Computed values

PBEsol predicts that Sn₂Cu₂Mg₂Sr [R3̄m, No. 166] has a lowest q = 0 optical phonon frequency ν_opt (minus sign if imaginary) of 32.27 cm-1.
HSEsol gives a (101̄0) slab of Zn₂Ni₃Zr [P3̄m1, No. 164] (thickness t = 10.8 Å) (remark: doubtful: it includes the strain energy of another functional's geometry) an E_surf of 2.06 J m-2.
r2SCAN+D3(BJ) predicts that the As_S defect (site 1 of 4) in VTiZr₂S₈ [P3̄m1, No. 164] (substituted fraction x = 1/24) has an a-axis lattice constant of 3.527 Å, a unit-cell parameter c of 22.65 Å, an average distance from the dopant site to its 3 nearest neighbors of 2.563 Å and a per-atom volume change ΔV/V0 of -0.615 %.
r2SCAN predicts that the Ga_Al defect (4-fold site) in SnAl₅Ba₅ [P6̄m2, No. 187] (substituted fraction x = 1/20) has an electronic DOS in a window of about ±0.4 eV centered on the Fermi energy of 0.352 states/eV per atom.
r2SCAN gives the Mg_Sc defect in Ir₃ScB₂ [P6/mmm, No. 191] (x_Mg = 11.1%) (remark: doubtful: the cells may differ in a second way, such as a distortion that only some of them made, so their differences needn't come from the stated change) an electronic DOS in a window of about ±0.4 eV centered on the Fermi energy of 0.300 states/eV per atom.
r2SCAN predicts that AgLuTe₂ [P3̄m1, No. 164] has a mean atomic volume of 28.0 Å3/atom.
mBEEF gives a neutral In vacancy in Sc2InS4 [I41/amd] (28-atom cell) an electronic DOS in a window of about ±0.4 eV centered on the Fermi energy of 0.173 states/eV per atom.
HSE06 gives the (110) surface of NiAu4Cu5 [P4/mmm] (7.9 Å film) (remark: doubtful: it includes the strain energy of another functional's geometry) an E_surf of 1.25 J m-2.
PBEsol predicts that Bi₂Ba₆K₃SbO₃ [C2/m, No. 12] has a mean atomic volume of 30.1 Å3/atom.
PBEsol predicts that Co₄LaB [P6/mmm, No. 191] has an electronic DOS in a window of about ±0.4 eV centered on the Fermi energy of 1.147 states/eV per atom, a degree of spin polarisation around EF of -53.85 % and a largest on-site spin moment of 1.599 Bohr magnetons.
r2SCAN+rVV10 gives a vanadium substitutional on Cr (site 3 of 7) in Cr₁₃Mo₃ [Amm2, No. 38] (substituted fraction x = 1/26) an electronic DOS in a window of about ±0.4 eV centered on the Fermi energy of 0.685 states/eV per atom.
r2SCAN gives the neutral Hᵢ defect in NbSi [P2₁3, No. 198] (32-atom simulation cell, Si-rich chemical potentials) a defect formation enthalpy ΔHf of -0.28 eV.
PET-MAD-S 1.6 (machine-learned potential) gives W₆NbTa₅ [Immm, No. 71] a lowest q = 0 optical phonon frequency ν_opt (minus sign if imaginary) of 94.57 cm-1.
EAM (force field) predicts that a (110) slab of PdMoTiZr [F4̄3m, No. 216] (thickness t = 6.8 Å) has an E_surf of 1.65 J m-2.
HSE06 gives a (110) slab of Cs₅F₄Cl [C2/m, No. 12] (thickness t = 8.1 Å) an electron affinity χ of 0.72 eV.
HSE03 gives a (010) slab of Au₅Pt [Cmmm, No. 65] (thickness t = 11.9 Å) (remark: doubtful: the k-mesh, or the interpolation on it, may be too coarse) an electronic DOS in a window of about ±0.2 eV centered on the Fermi energy of 0.286 states/eV per atom.